Calculated properties

Within PET-OMat-S (machine-learned potential), TaNbNi (Fmmm) is found to have a lowest optical phonon at the zone centre (negative if imaginary) of 102.7 cm⁻¹.
KCd2Zn2As3 (R-3m) was studied in PET-MAD-S 1.6 (machine-learned potential), where its lowest optical phonon at the zone centre (negative if imaginary) equals 25.29 cm⁻¹.
Co4Ni (I4/m) was studied in PET-OMat-S (machine-learned potential), where its lowest optical phonon at the zone centre (negative if imaginary) equals 187.9 cm⁻¹.
Within GGA-PBEsol, SrPt2Si (No. 180) is found to have a lowest optical phonon at the zone centre (negative if imaginary) of 36.75 cm⁻¹.
AuIn8 (No. 139) was studied in GGA-PBEsol, where its lowest optical phonon at the zone centre (negative if imaginary) equals 22.91 cm⁻¹.
In2AlTe4 (No. 121) was studied in r²SCAN (remark: doubtful: it relaxed to a cell whose proportions differ from the given one's by over 8%), where its lowest optical phonon at the zone centre (negative if imaginary) equals -46.71 cm⁻¹.
Within GGA-PBEsol, BaScAs (No. 129) is found to have a lowest optical phonon at the zone centre (negative if imaginary) of 53.97 cm⁻¹.
Within GGA-PBEsol, Pd4Au5 (No. 139) is found to have a lowest optical phonon at the zone centre (negative if imaginary) of 85.69 cm⁻¹.
Na2PtTe2 (No. 36) was studied in PET-OMat-S (machine-learned potential), where its lowest optical phonon at the zone centre (negative if imaginary) equals 15.05 cm⁻¹.
In4AlPAs4 (No. 119) was studied in GGA-PBEsol, where its lowest optical phonon at the zone centre (negative if imaginary) equals 44.14 cm⁻¹.
SrAu3Sn3 (No. 59) was studied in SevenNet-0 (machine-learned potential) (remark: doubtful: it relaxed to a cell whose proportions differ from the given one's by over 8%), where its lowest optical phonon at the zone centre (negative if imaginary) equals 24.65 cm⁻¹.
ZrPtSi (No. 189) was studied in PET-MAD-S 1.6+D3(BJ) (machine-learned potential), where its lowest optical phonon at the zone centre (negative if imaginary) equals 73.10 cm⁻¹.